[MGGAC] Ti₄WC₄N (space group #166): electronic density of states near the Fermi level (within about 0.4 eV) = 0.296 states/eV per atom
[GAM] Sr₃Nb₂O₇ (space group #139), vanadium dopant on a niobium site, site fraction 1/4: electronic density of states near the Fermi level (within about 0.4 eV) = 0.238 states/eV per atom, near-E_F spin polarization = 12.06 %, net spin magnetic moment per cell = 2.975 Bohr magnetons, maximum site-projected spin moment = 2.178 Bohr magnetons
[DFT (r2SCAN)] TaNi₂Al₂Ge (space group #139): electronic density of states near the Fermi level (within about 0.4 eV) = 0.297 states/eV per atom
[DFT (r2SCAN)] Sc₈CS₄ (space group #166), neutral argon interstitial defect (Arᵢ), 26-atom host supercell: electronic density of states near the Fermi level (within about 0.4 eV) = 0.523 states/eV per atom
[MS1] Ti₃CuGa₃ (space group #12): electronic density of states near the Fermi level (within about 0.4 eV) = 0.679 states/eV per atom
[DFT (LDA)] K₂ScRuO₆ (space group #225): electronic density of states near the Fermi level (within about 0.4 eV) = 0.393 states/eV per atom
[DFT (r2SCAN)] Zr3V3C (space group Fd-3m): electronic density of states near the Fermi level (within about 0.4 eV) = 1.260 states/eV per atom
[DFT (PBEsol)] Zr₂TiNi₉ (space group #123) (remark: doubtful: the average over energy may be far from the value at the Fermi level itself, and can even change the other way): electronic density of states near the Fermi level (within about 0.4 eV) = 0.877 states/eV per atom